{"compound": "Ti₂GeO₆", "space_group": "No. 162", "system": "with the lattice vectors of Ti₂SnO₆", "method": "HSE", "mean nearest-neighbour (NN) spacing [Å]": 1.990, "average Ge-site bond length (6 nearest neighbors) [Å]": 2.005}
{"compound": "Ca₂HfZrP₄", "space_group": "No. 10", "system": "with the lattice vectors of Sr₂HfZrP₄", "method": "GGA-PBEsol", "mean nearest-neighbour (NN) spacing [Å]": 2.743, "average Ca-site bond length (6 nearest neighbors) [Å]": 2.938}
{"compound": "GaAl₆N₃As₄", "space_group": "No. 160", "system": "with the lattice vectors of GaAl₆N₃P₄", "method": "r²SCAN", "mean nearest-neighbour (NN) spacing [Å]": 2.087, "average As-site bond length (4 nearest neighbors) [Å]": 2.310}
{"compound": "Sn3MgO4", "space_group": "Amm2", "system": "+4.5% shear strain between [010] and [100]", "method": "r2SCAN+rVV10", "mean nearest-neighbour (NN) spacing [Å]": 2.090, "shortest center-to-vertex distance in the Sn coordination polyhedron [Å]": 2.183, "first-shell Sn bond distance (max.) [Å]": 2.230}
{"compound": "AlB2P2As", "space_group": "I-4m2", "system": "+2% biaxial strain in the (001) plane, other dimensions held", "method": "r²SCAN", "mean nearest-neighbour (NN) spacing [Å]": 2.120, "shortest center-to-vertex distance in the Al coordination polyhedron [Å]": 2.326, "first-shell Al bond distance (max.) [Å]": 2.326}
{"compound": "InGaZnO₄", "space_group": "No. 160", "system": "+2% (0001) biaxial strain, out-of-plane dimension fixed", "method": "r²SCAN", "mean nearest-neighbour (NN) spacing [Å]": 2.010, "shortest center-to-vertex distance in the O coordination polyhedron [Å]": 1.955, "first-shell O bond distance (max.) [Å]": 2.227}
{"compound": "InCu2SiS4", "space_group": "I-42m", "system": "on the lattice of AuCu2SiS4", "method": "r²SCAN", "mean nearest-neighbour (NN) spacing [Å]": 2.210, "average In-site bond length (4 nearest neighbors) [Å]": 2.601}
{"compound": "Nb₂IrCu", "space_group": "No. 123", "system": "with the lattice vectors of Nb₂IrPd", "method": "r²SCAN", "mean nearest-neighbour (NN) spacing [Å]": 2.808, "average Cu-site bond length (12 nearest neighbors) [Å]": 2.847}
{"compound": "SnGeSi₄", "space_group": "No. 119", "system": "+1.2% [110]/[001] shear strain", "method": "r²SCAN", "mean nearest-neighbour (NN) spacing [Å]": 2.413, "shortest center-to-vertex distance in the Sn coordination polyhedron [Å]": 2.550, "first-shell Sn bond distance (max.) [Å]": 2.559}
{"compound": "AgFeSe₂", "space_group": "No. 122", "system": "with the lattice vectors of AgFeS₂", "method": "HSE", "mean nearest-neighbour (NN) spacing [Å]": 2.357, "average Se-site bond length (2 nearest neighbors) [Å]": 2.301}
{"compound": "MoFeCoPb", "space_group": "F-43m", "system": "on the lattice of CrFeCoPb", "method": "r²SCAN", "mean nearest-neighbour (NN) spacing [Å]": 2.644, "average Mo-site bond length (8 nearest neighbors) [Å]": 2.644}
{"compound": "MgC₂", "space_group": "No. 136", "system": "+1.6% (110) biaxial strain, out-of-plane dimension fixed", "method": "r²SCAN", "mean nearest-neighbour (NN) spacing [Å]": 1.559, "shortest center-to-vertex distance in the C coordination polyhedron [Å]": 1.246, "first-shell C bond distance (max.) [Å]": 1.249}
{"compound": "HfSe₃", "space_group": "No. 11", "system": "-1.5% (001) biaxial strain, out-of-plane dimension fixed", "method": "r2SCAN+D3(BJ)", "mean nearest-neighbour (NN) spacing [Å]": 2.528, "shortest center-to-vertex distance in the Hf coordination polyhedron [Å]": 2.699, "first-shell Hf bond distance (max.) [Å]": 2.838}
{"compound": "TiPdPtGa", "space_group": "No. 216", "system": "with the lattice vectors of TiPdNiGa", "method": "r²SCAN", "mean nearest-neighbour (NN) spacing [Å]": 2.614, "average Pt-site bond length (8 nearest neighbors) [Å]": 2.614}
{"compound": "Nb₄C₂SiSn", "space_group": "No. 187", "system": "with the lattice vectors of Hf₄C₂SiSn", "method": "r²SCAN", "mean nearest-neighbour (NN) spacing [Å]": 2.425, "average Nb-site bond length (3 nearest neighbors) [Å]": 2.246}
{"compound": "NbPt₃", "space_group": "No. 221", "system": "+1% (001) biaxial strain, out-of-plane dimension fixed", "method": "r²SCAN", "mean nearest-neighbour (NN) spacing [Å]": 2.824, "shortest center-to-vertex distance in the Nb coordination polyhedron [Å]": 2.824, "first-shell Nb bond distance (max.) [Å]": 2.838}
{"compound": "TaNbAu", "space_group": "No. 129", "system": "with the lattice vectors of TaNbPd", "method": "r²SCAN", "mean nearest-neighbour (NN) spacing [Å]": 2.782, "average Au-site bond length (14 nearest neighbors) [Å]": 2.978}
{"compound": "Rh₅Ge₃", "space_group": "No. 65", "system": "with the lattice vectors of Rh₅Sn₃", "method": "r²SCAN", "mean nearest-neighbour (NN) spacing [Å]": 2.640, "mean first-shell distance at the Ge site [Å]": 2.819}
{"compound": "Pb₂Mg₂S₃Se", "space_group": "No. 166", "system": "with the lattice vectors of Pb₂Cd₂S₃Se", "method": "r²SCAN", "mean nearest-neighbour (NN) spacing [Å]": 2.843, "average Mg-site bond length (6 nearest neighbors) [Å]": 2.746}
{"compound": "Sc₂InN₃", "space_group": "No. 71", "system": "uniaxially strained by +3% along [100], zero transverse strain", "method": "r²SCAN", "mean nearest-neighbour (NN) spacing [Å]": 2.265, "shortest center-to-vertex distance in the Sc coordination polyhedron [Å]": 2.255, "first-shell Sc bond distance (max.) [Å]": 2.321}
{"compound": "WNbC₂", "space_group": "No. 38", "system": "with the lattice vectors of WMoC₂", "method": "r²SCAN", "mean nearest-neighbour (NN) spacing [Å]": 2.166, "average Nb-site bond length (6 nearest neighbors) [Å]": 2.219}
{"compound": "RhIn2", "space_group": "Cmc21", "system": "+3% uniaxial strain along [001], other dimensions held", "method": "r²SCAN", "mean nearest-neighbour (NN) spacing [Å]": 2.705, "shortest center-to-vertex distance in the In coordination polyhedron [Å]": 2.694, "first-shell In bond distance (max.) [Å]": 2.756}
{"compound": "Zr₂RhP", "space_group": "No. 38", "system": "with the lattice vectors of Zr₂NiP", "method": "r²SCAN", "mean nearest-neighbour (NN) spacing [Å]": 2.537, "average Rh-site bond length (2 nearest neighbors) [Å]": 2.426}
{"compound": "Sr₂Cu₂Al", "space_group": "No. 71", "system": "with the lattice vectors of Sr₂Zn₂Al", "method": "GGA-PBEsol", "mean nearest-neighbour (NN) spacing [Å]": 2.846, "average Cu-site bond length (10 nearest neighbors) [Å]": 3.086}